Simulation summary

* organosilicate glass (SiCOH) with CH2 as a quarter of its bridges (modelled as Si32C16O48H32), reaction Si-C + HBr → Si-Br + H-C of one molecule with one Si-C bond, at one 1.85 Å bond picked as typical, with the attacked Si bonded to 2 O and 2 C, and the leaving C to 2 H and 2 Si at angles of 109°, 109° and 110° to the bond, in the product: r2SCAN+rVV10 (remark: the glass is a bond-switching model) d(Si–C) between the attacked and leaving atoms 3.34 Å, distance between the attacked Si and the Br of the molecule 2.25 Å, r(Br_mol···H_transferred) 2.46 Å, distance between the leaving C and the transferred H 1.08 Å